DFT results

compound	system	functional	remark	result
a-In-Zn-O (cation ratio In:Zn = 1:3)	O atom (bonded to 3 Zn; to 4 Zn without the defect; 3.81 Å from the defect) at an O vacancy holding one H (charge +1; as H on metal; the missing O was bonded to 1 In and 3 Zn; nearest metals Zn at 2.0 Å, Zn at 2.1 Å, In at 2.4 Å, Zn at 2.8 Å and Zn at 3.4 Å)	r2SCAN meta-GGA	not checked against measurements; a learned potential made the glass; without the cell's charged background, about 0.2 eV higher per unit of positive charge; with the core hole its sign may differ	initial-state O 1s core-level binding energy shift relative to the O average in the defect-free film -0.05 eV; initial-state ΔBE(O 1s) vs. the same atom without the defect -0.33 eV
amorphous In-Zn oxide (In:Zn = 2:1)	O atom (bonded to 2 In and 1 Zn; to 3 In and 1 Zn without the defect; 1.93 Å from the defect) at an O vacancy (charge +2; the missing O was bonded to 4 In and 1 Zn; nearest metals In at 2.3 Å, In at 2.3 Å, Zn at 2.4 Å, In at 2.4 Å and In at 2.5 Å)	r2SCAN meta-GGA	not checked against measurements; a learned potential made the glass; without the cell's charged background, about 0.2 eV higher per unit of positive charge; with the core hole its sign may differ	initial-state O 1s core-level binding energy shift relative to the O average in the defect-free film 0.08 eV; initial-state ΔBE(O 1s) vs. the same atom without the defect 0.20 eV
am-In₂O₃	O vacancy holding one H (charge -1; with two electrons trapped on metals)	r2SCAN meta-GGA	not checked against measurements; a learned potential made the glass; without the cell's charged background, about 0.2 eV higher per unit of positive charge; with the core hole its sign may differ; most sites may ionize in a larger cell; some sites aren't minima in HSE06; some sites include a lasting rearrangement of the glass; most sites are probably less stable than at charge +1	initial-state O 1s binding energy shift (averaged over O atoms within 4 Å of the defect, relative to the same atoms in the defect-free structure, mean of 9 sites) -0.03 eV; initial-state O 1s binding energy shift (averaged over O atoms within 4 Å of the defect, relative to the same atoms in the defect-free structure, minimum of 9 sites) -0.10 eV; initial-state O 1s binding energy shift (averaged over O atoms within 4 Å of the defect, relative to the same atoms in the defect-free structure, maximum of 9 sites) 0.03 eV
a-In-Zn-O (cation ratio In:Zn = 1:5)	O atom (bonded to 4 Zn; 3.16 Å from the defect) at an O vacancy (charge +2; the missing O was bonded to 2 In and 2 Zn; nearest metals Zn at 2.3 Å, Zn at 2.4 Å, In at 2.4 Å, In at 2.7 Å and Zn at 2.9 Å)	r2SCAN meta-GGA	not checked against measurements; a learned potential made the glass; without the cell's charged background, about 0.2 eV higher per unit of positive charge; with the core hole its sign may differ	initial-state O 1s core-level binding energy shift relative to the O average in the defect-free film 0.01 eV; initial-state ΔBE(O 1s) vs. the same atom without the defect 0.37 eV
a-Ga-Zn-O (cation ratio Ga:Zn = 2:1)	O atom (bonded to 2 Ga and 1 Zn; 3.85 Å from the defect) at an O vacancy (charge +2; the missing O was bonded to 2 Ga and 1 Zn; nearest metals Ga at 1.9 Å, Ga at 2.2 Å, Zn at 2.5 Å, Ga at 3.4 Å and Ga at 3.5 Å)	r2SCAN meta-GGA	not checked against measurements; a learned potential made the glass; without the cell's charged background, about 0.2 eV higher per unit of positive charge; with the core hole its sign may differ	initial-state O 1s core-level binding energy shift relative to the O average in the defect-free film 0.05 eV; initial-state ΔBE(O 1s) vs. the same atom without the defect 0.03 eV
In-Ga-Zn oxide (amorphous, 2:1:2 metal atomic ratio)	O atom (bonded to 1 In and 3 Zn; 2.68 Å from the defect) at an O vacancy holding one H (charge +1; as H on metal; the missing O was bonded to 1 In and 3 Zn; nearest metals Zn at 1.9 Å, Zn at 2.3 Å, Zn at 2.5 Å, In at 2.8 Å and Zn at 3.8 Å)	r2SCAN meta-GGA	not checked against measurements; a learned potential made the glass; without the cell's charged background, about 0.2 eV higher per unit of positive charge; with the core hole its sign may differ	initial-state O 1s core-level binding energy shift relative to the O average in the defect-free film -0.14 eV; initial-state ΔBE(O 1s) vs. the same atom without the defect 0.01 eV
In-Ga-Zn oxide (amorphous, 1:1:4 metal atomic ratio)	O atom (bonded to 2 In and 2 Zn; 3.01 Å from the defect) at an O vacancy (charge 0; the missing O was bonded to 1 In, 1 Ga and 2 Zn; nearest metals Ga at 1.6 Å, Zn at 1.7 Å, In at 2.1 Å, Zn at 2.6 Å and Ga at 3.3 Å)	r2SCAN meta-GGA	not checked against measurements; a learned potential made the glass; with the core hole its sign may differ	initial-state O 1s core-level binding energy shift relative to the O average in the defect-free film 0.55 eV; initial-state ΔBE(O 1s) vs. the same atom without the defect 0.03 eV
In-Ga-Zn oxide (amorphous, 1:2:1 metal atomic ratio)	O atom (bonded to 1 Ga and 2 Zn; 3.97 Å from the defect) at an O vacancy holding one H (charge -1; as H on metal; the missing O was bonded to 1 In, 1 Ga and 1 Zn; nearest metals Ga at 1.6 Å, Zn at 1.7 Å, In at 2.5 Å, Zn at 3.2 Å and Ga at 3.2 Å)	r2SCAN meta-GGA	not checked against measurements; a learned potential made the glass; metals trap two of the electrons, and in HSE06 such forms are almost never as stable as charge +1; without the cell's charged background, about 0.2 eV higher per unit of positive charge; with the core hole its sign may differ	initial-state O 1s core-level binding energy shift relative to the O average in the defect-free film -0.59 eV; initial-state ΔBE(O 1s) vs. the same atom without the defect -0.10 eV